rev-vdW-DF2 run on the reaction MoO2Cl2* + Zn* → MoO2Cl* + ZnCl* on Mo(110) precovered with 14.3 Zn per nm², 1.12 nm² cell (remark: the barrier may be too low, as DFT didn't follow the whole path; DFT didn't follow the whole path) finished: Mo–Cl distance in the transition state, breaking bond = 2.94 Å, transition-state Cl–Zn distance for the bond being formed = 2.44 Å, absolute value of the transition-state imaginary frequency, frozen slab = 51 cm-1, net QTAIM charge on the adsorbate in the transition state = -0.90 e, ΔZPE‡ (forward) = -0.01 eV